## Co2CrFe (I-4m2), neutral vacancy on the Co sublattice (V_Co) (site 2 of 2), simulation box of 32 atoms
DFT-PBEsol results
remark: doubtful
density of states N(E) averaged over approximately E_F ± 0.4 eV: 1.222 states/eV per atom
electron spin polarization in an energy window around E_F: -27.20 %
total spin magnetic moment of the cell: 17.13 μ_B
largest atomic spin magnetic moment: 1.982 μ_B

## Al4Ca2CuPt3 (P-4m2)
HSEsol results
density of states N(E) averaged over approximately E_F ± 0.4 eV: 0.407 states/eV per atom

## gamma-TiAl (P4/mmm), Pb substituting for Ti, 1 in 16
AM05 results
density of states N(E) averaged over approximately E_F ± 0.4 eV: 0.837 states/eV per atom

## Hf4N7Zr3 (C2/m), neutral vacancy on the N sublattice (V_N) (site 4 of 4), simulation box of 42 atoms
DFT-PBEsol results
density of states N(E) averaged over approximately E_F ± 0.4 eV: 0.332 states/eV per atom

## Pt5SSe8Te (P3m1), neutral Se vacancy (site 8 of 8), 45-atom cell
MS-PBEl results
density of states N(E) averaged over approximately E_F ± 0.4 eV: 0.236 states/eV per atom

## Al3Hf2Ti2 (Cmmm)
GAM results
density of states N(E) averaged over approximately E_F ± 0.4 eV: 0.589 states/eV per atom

## BrClTh (P2_1/m), S on the Br site (S_Br), 1 of 8 replaced
r2SCAN+D4+SOC results
density of states N(E) averaged over approximately E_F ± 0.4 eV: 0.427 states/eV per atom

## Co2InPbSn2 (Cmmm)
DFT-PBEsol results
density of states N(E) averaged over approximately E_F ± 0.4 eV: 0.752 states/eV per atom
highest phonon frequency at q = 0 for the cell used in the calculation: 213.2 1/cm
mixing energy relative to CoInSn and CoSnPb in the P4/mbm structure: 4.069 meV atom⁻¹

## MoVS4, sheet
vdW-DF3-opt2 results
density of states N(E) averaged over approximately E_F ± 0.4 eV: 0.548 states/eV per atom

## MgIn5Se8 (I-4m2), neutral N interstitial, 28-atom cell
HSE12s results
density of states N(E) averaged over approximately E_F ± 0.4 eV: 0.120 states/eV per atom

## Ga2Al3N4P (I-4m2)
DFT-PBEsol results
density of states N(E) averaged over approximately E_F ± 0.4 eV: 0.034 states/eV per atom

## Ba2Ir3RhSn4 (P-4m2), neutral vacancy on the Sn sublattice (V_Sn) (site 3 of 3), simulation box of 30 atoms
DFT-PBEsol results
density of states N(E) averaged over approximately E_F ± 0.4 eV: 0.582 states/eV per atom

## LaPt4Ni (P-31m), neutral La vacancy (next to 6 Ni and 12 Pt), 36-atom cell
r2SCAN+SOC results
density of states N(E) averaged over approximately E_F ± 0.4 eV: 0.777 states/eV per atom

## MgPdSrZn (R3m), neutral Pd on the Mg site (Pd_Mg), simulation box of 32 atoms
BEEF-vdW results
density of states N(E) averaged over approximately E_F ± 0.4 eV: 0.466 states/eV per atom

## GaIn2Pd2 (Cm)
DFT-r2SCAN results
density of states N(E) averaged over approximately E_F ± 0.4 eV: 0.269 states/eV per atom
mixing energy relative to Pd2In3 and Pd2Ga3 in the P-3m1 structure: 43.56 meV atom⁻¹

## NaCrF6 (Fm-3m), Sr substituting for Na, 1 in 4
v2-sregTM results
remark: doubtful: the run may have ended in a false, metastable or unconverged electronic or spin state
density of states N(E) averaged over approximately E_F ± 0.4 eV: 0.417 states/eV per atom

## AgO2Sr (P4/mmm)
MS-B86bl results
density of states N(E) averaged over approximately E_F ± 0.4 eV: 0.146 states/eV per atom

## Cu3Pd2 (C2/m), Li on the Pd site (Li_Pd), 1 of 12 replaced
AM05 results
density of states N(E) averaged over approximately E_F ± 0.4 eV: 0.377 states/eV per atom

## ScSiZr (P4/nmm)
DFT-PBEsol results
density of states N(E) averaged over approximately E_F ± 0.4 eV: 0.809 states/eV per atom

## Cu2Ga2MgSc (P-3m1), neutral vacancy on the Mg sublattice (V_Mg), simulation box of 36 atoms
DFT-PBEsol results
density of states N(E) averaged over approximately E_F ± 0.4 eV: 0.473 states/eV per atom

## CuSb3Zr2 (P-4m2), neutral vacancy on the Sb sublattice (V_Sb) (8-fold site), simulation box of 24 atoms
DFT-r2SCAN results
density of states N(E) averaged over approximately E_F ± 0.4 eV: 0.562 states/eV per atom

## Au6SnZn8 (R-3), neutral vacancy on the Zn sublattice (V_Zn) (11-fold site), simulation box of 30 atoms
DFT-HSE06 results
density of states N(E) averaged over approximately E_F ± 0.4 eV: 0.262 states/eV per atom

## NbSe3TeW (P3m1), Sb on the Te site (Sb_Te) (site 2 of 2), 1 of 6 replaced
DFT-r2SCAN results
density of states N(E) averaged over approximately E_F ± 0.4 eV: 0.535 states/eV per atom

## NpH2 (Fm-3m), Ta substituting for Np, 1 in 16
HSE12 results
remark: not the ground state
density of states N(E) averaged over approximately E_F ± 0.4 eV: 0.141 states/eV per atom
electron spin polarization in an energy window around E_F: -38.64 %
total spin magnetic moment of the cell: 59.95 μ_B
largest atomic spin magnetic moment: 3.191 μ_B

## AlB2 (P6/mmm), Sn on the Al site (Sn_Al), 1 of 8 replaced
r2SCAN+D3(BJ) results
density of states N(E) averaged over approximately E_F ± 0.4 eV: 0.133 states/eV per atom

## CHfNbS (P-6m2), Ta on the Nb site (Ta_Nb), 1 of 8 replaced
OFR2 results
density of states N(E) averaged over approximately E_F ± 0.4 eV: 0.345 states/eV per atom

## HfFe4Al (F-43m), neutral Hf-on-Al antisite, 24-atom cell
SCAN+rVV10 results
density of states N(E) averaged over approximately E_F ± 0.4 eV: 0.634 states/eV per atom
electron spin polarization in an energy window around E_F: -3.73 %
total spin magnetic moment of the cell: 27.8 μ_B
largest atomic spin magnetic moment: 1.987 μ_B

## AgSr2 (Pnma)
rev-vdW-DF2 results
density of states N(E) averaged over approximately E_F ± 0.4 eV: 0.746 states/eV per atom

## AlCr2Mn3 (P4/mmm), Mo on the Cr site (Mo_Cr), 1 of 8 replaced
DFT (LDA) results
density of states N(E) averaged over approximately E_F ± 0.4 eV: 0.926 states/eV per atom

## Ba6IrPt2 (R-3), Y on the Ba site (Y_Ba), 1 of 24 replaced
DFT-HSE06 results
density of states N(E) averaged over approximately E_F ± 0.4 eV: 0.555 states/eV per atom

## Pt5SSe4Te5 (P3m1), neutral Te vacancy (site 4 of 5), 45-atom cell
DFT-HSE06 results
density of states N(E) averaged over approximately E_F ± 0.4 eV: 0.259 states/eV per atom

## Ge2Lu2Mg (P4/mbm)
DFT-PBEsol results
density of states N(E) averaged over approximately E_F ± 0.4 eV: 0.303 states/eV per atom